Simulation summary

Compound	System	Theory	Remark	Result
β-Si3N4(0001) with 6.0 NH2 and 6.0 NH per nm² and a NH2-for-Cl exchange density of 6.0 nm⁻²	one impact of a neutral 50 eV Ar atom, incident along the normal, aimed at a point 0.1 Å from the highest Si atom, on a line that passes 1.00 Å from Cl 1.7 Å above the top and 0.10 Å from Si 0.1 Å below the top, slab at 0 K, depths below the host's highest atom, negative above it	r2SCAN molecular dynamics	one trajectory, not a mean	distance from the projectile to its nearest atom (at 32.1 fs) 1.97 Å; distance from the projectile to its nearest atom (at 72.7 fs) 2.40 Å; distance from the projectile to its nearest atom (at 125.9 fs) 2.34 Å; distance from the projectile to its nearest atom (at 191.3 fs) 3.25 Å; distance from the projectile to its nearest atom (at 238.8 fs) 3.86 Å
hydroxylated monoclinic HfO2(-111), with 2.3 terminal OH, 2.3 bridging OH and 2.3 H2O per nm²	one impact of a neutral 50 eV Ar atom, incident along the normal, on a line that passes 1.16 Å from H 0.2 Å above the top and 1.18 Å from O 0.3 Å below the top, slab at 0 K, depths below the host's highest atom, negative above it	r2SCAN molecular dynamics	one trajectory, not a mean	distance from the projectile to its nearest atom (at 176.5 fs) 3.68 Å
bare TiN(100)	one impact of a neutral 5 eV Cl atom, incident along the normal, aimed at a point 0.1 Å from the highest Ti atom, on a line that passes 0.10 Å from Ti 0.2 Å below the top and 0.10 Å from N 2.2 Å below the top, slab at 0 K, depths below the host's highest atom, negative above it	r2SCAN molecular dynamics	one trajectory, not a mean	distance from the projectile to its nearest atom (at 76.1 fs) 3.44 Å; distance from the projectile to its nearest atom (at 97.8 fs) 3.40 Å; distance from the projectile to its nearest atom (at 170.7 fs) 3.10 Å; distance from the projectile to its nearest atom (at 223.6 fs) 2.32 Å; distance from the projectile to its nearest atom (at 292.1 fs) 2.82 Å; distance from the projectile to its nearest atom (at 367.6 fs) 2.58 Å
(0001) surface of α-quartz SiO2 bearing 9.7 geminal silanols per nm²	one impact of a neutral 50 eV Ar atom, incident along the normal, aimed at a point 0.1 Å from the highest Si atom, on a line that passes 1.36 Å from O at the top and 1.42 Å from O 0.2 Å below the top, slab at 0 K, depths below the host's highest atom, negative above it	r2SCAN molecular dynamics	one trajectory, not a mean	distance from the projectile to its nearest atom (at 36 fs) 2.16 Å; distance from the projectile to its nearest atom (at 59.4 fs) 2.16 Å; distance from the projectile to its nearest atom (at 82 fs) 2.21 Å; distance from the projectile to its nearest atom (at 104.8 fs) 2.49 Å; distance from the projectile to its nearest atom (at 127.7 fs) 2.76 Å; distance from the projectile to its nearest atom (at 149.6 fs) 3.22 Å
bare Si(100), with buckled dimers (p(2×2))	one impact of a neutral 25 eV Ar atom, incident at 75° from the normal, on a line that passes 0.90 Å from Si at the top and 1.96 Å from Si 0.7 Å below the top, slab at 0 K, depths below the host's highest atom, negative above it	r2SCAN molecular dynamics	one trajectory, not a mean	distance from the projectile to its nearest atom (at 36.9 fs) 3.11 Å; distance from the projectile to its nearest atom (at 42.9 fs) 3.22 Å; distance from the projectile to its nearest atom (at 66.8 fs) 2.75 Å; distance from the projectile to its nearest atom (at 86.7 fs) 1.85 Å; distance from the projectile to its nearest atom (at 92.1 fs) 1.98 Å; distance from the projectile to its nearest atom (at 125.5 fs) 3.01 Å
(2×1) O overlayer of 0.5 ML coverage on Mo(110), O in threefold hollows	one impact of a neutral 50 eV Ar atom, incident along the normal, aimed at a point 0.1 Å from the highest atom, which is O, on a line that passes 0.10 Å from O 1.1 Å above the top and 1.65 Å from Mo at the top, slab at 0 K, depths below the host's highest atom, negative above it	r2SCAN molecular dynamics	one trajectory, not a mean	distance from the projectile to its nearest atom (at 36.9 fs) 2.11 Å; distance from the projectile to its nearest atom (at 70.3 fs) 2.70 Å; distance from the projectile to its nearest atom (at 93.5 fs) 2.93 Å; distance from the projectile to its nearest atom (at 115.3 fs) 3.24 Å; distance from the projectile to its nearest atom (at 138.9 fs) 3.62 Å
bare MgO(100) surface	one impact of a neutral 35 eV Ar atom, incident along the normal, aimed at a point 0.1 Å from the highest atom, which is O, on a line that passes 0.09 Å from O at the top and 0.10 Å from Mg 2.1 Å below the top, slab at 0 K, depths below the host's highest atom, negative above it	r2SCAN molecular dynamics	one trajectory, not a mean	distance from the projectile to its nearest atom (at 48.2 fs) 2.25 Å; distance from the projectile to its nearest atom (at 78.8 fs) 2.50 Å; distance from the projectile to its nearest atom (at 99.1 fs) 2.41 Å; distance from the projectile to its nearest atom (at 116.6 fs) 2.39 Å; distance from the projectile to its nearest atom (at 142.9 fs) 3.45 Å; distance from the projectile to its nearest atom (at 155.7 fs) 4.13 Å
1L-WSe2	one impact of a neutral 25 eV Xe atom, incident along the normal, aimed at a point 0.1 Å from the highest W atom, on a line that passes 1.84 Å from Se at the top and 1.87 Å from Se at the top, slab at 0 K, depths below the host's highest atom, negative above it	r2SCAN molecular dynamics	one trajectory, not a mean	distance from the projectile to its nearest atom (at 77.9 fs) 2.38 Å; distance from the projectile to its nearest atom (at 119.1 fs) 2.92 Å; distance from the projectile to its nearest atom (at 161.1 fs) 2.95 Å; distance from the projectile to its nearest atom (at 196.7 fs) 3.18 Å; distance from the projectile to its nearest atom (at 250.8 fs) 4.18 Å; distance from the projectile to its nearest atom (at 276.9 fs) 4.54 Å
adsorbate-free W(110)	one impact of a neutral 5 eV F atom, incident along the normal, on a line that passes 0.87 Å from W at the top and 0.84 Å from W 2.1 Å below the top, slab at 0 K, depths below the host's highest atom, negative above it	r2SCAN molecular dynamics	one trajectory, not a mean	distance from the projectile to its nearest atom (at 1.1 fs) 3.13 Å; distance from the projectile to its nearest atom (at 8.3 fs) 2.53 Å; distance from the projectile to its nearest atom (at 15 fs) 1.93 Å; distance from the projectile to its nearest atom (at 22.4 fs) 1.46 Å; distance from the projectile to its nearest atom (at 23.7 fs) 1.47 Å; distance from the projectile to its nearest atom (at 32 fs) 2.03 Å